Computed values

HSE06 on r²SCAN geometries predicts that an O atom (bonded to 3 In and 1 Ga; 2.98 Å from the defect) at an O vacancy holding two H (charge 0; as two H on metals; the missing O was bonded to 2 In, 1 Ga and 1 Zn; nearest metals Ga at 1.8 Å, In at 2.2 Å, In at 2.3 Å, Zn at 2.3 Å and In at 3.6 Å) in a-InGaZnO4 model prepared by cooling at 270 K/ps (remark: such values missed their lab check; a learned potential made the glass) has a ¹⁷O QCC (C_Q) of -1.93 MHz.